r²SCAN+SOC predicts that neutral W_Pt (site 2 of 5) in PdPt14W [P4/mmm] (supercell of 32 atoms) has a density of states N(E) averaged over approximately EF ± 0.4 eV of 1.024 states/eV per atom. BLYP predicts that Zn_Si in CaGaRh2Si [I4mm] (sublattice concentration 1/5) has a density of states N(E) averaged over approximately EF ± 0.4 eV of 0.408 states/eV per atom. r²SCAN predicts that neutral Se_i in SeSi3Te3Y8 [R-3m] (supercell of 30 atoms) has a density of states N(E) averaged over approximately EF ± 0.4 eV of 0.313 states/eV per atom. HSE predicts that AgAu2CuSn2 [C2/m] has a density of states N(E) averaged over approximately EF ± 0.4 eV of 0.271 states/eV per atom. HSE gives Ca substituting for Ba in Ba2Au [I4/mmm] (1 in 18) a density of states N(E) averaged over approximately EF ± 0.4 eV of 0.797 states/eV per atom. GGA-PBEsol predicts that neutral V_Ta (site 1 of 3) in Nb9Ta7 [Pm-3m] (supercell of 32 atoms) has a density of states N(E) averaged over approximately EF ± 0.4 eV of 1.203 states/eV per atom. GGA-PBEsol predicts that neutral Zr_Au in AgAuZr2 [P4mm] (supercell of 32 atoms) has a density of states N(E) averaged over approximately EF ± 0.4 eV of 0.680 states/eV per atom. r²SCAN gives Ru_Pt (site 1 of 3) in tetragonal AlPt3 [P4/mbm] (sublattice concentration 1/24) a density of states N(E) averaged over approximately EF ± 0.4 eV of 0.584 states/eV per atom. HSE predicts that a neutral In vacancy in Ni6In2C [Fm-3m] (36-atom cell) has a density of states N(E) averaged over approximately EF ± 0.4 eV of 0.348 states/eV per atom. GGA-PBEsol predicts that Ag_Fe (site 3 of 3) in Fe2MnNiPt2 [P4/mmm] (sublattice concentration 1/16) (remark: not the ground state) has a density of states N(E) averaged over approximately EF ± 0.4 eV of 1.033 states/eV per atom, a spin polarization near EF of -29.73 %, a cell spin magnetic moment of 79.23 μB and a largest local spin magnetic moment μ_spin of 3.224 μB. optB86b-vdW gives Cd2Ge4Mn3Re3 [Cmmm] a density of states N(E) averaged over approximately EF ± 0.4 eV of 0.746 states/eV per atom, a spin polarization near EF of -15.73 % and a largest local spin magnetic moment μ_spin of 2.807 μB. vdW-DF-cx predicts that neutral Ge_Pd in Ca3Ga3Ge2Pd [P31m] (supercell of 54 atoms) has a density of states N(E) averaged over approximately EF ± 0.4 eV of 0.268 states/eV per atom. GGA-PBEsol predicts that Ge substituting for Al in ScPtGaAl [Cmc21] (1 in 8) has a density of states N(E) averaged over approximately EF ± 0.4 eV of 0.361 states/eV per atom. HSE predicts that W_Fe (site 4 of 5) in Fe7Ni2Pt3 [P2/m] (sublattice concentration 1/14) has a density of states N(E) averaged over approximately EF ± 0.4 eV of 0.336 states/eV per atom, a spin polarization near EF of -22.34 % and a largest local spin magnetic moment μ_spin of 3.447 μB. r²SCAN predicts that neutral V_Mg (next to 2 Cu, 2 La and 8 Mg) in CuLaMg4 [P-62m] (supercell of 54 atoms) has a density of states N(E) averaged over approximately EF ± 0.4 eV of 0.629 states/eV per atom. GGA-PBEsol predicts that CuTa2V3 [R-3m] has a density of states N(E) averaged over approximately EF ± 0.4 eV of 1.132 states/eV per atom.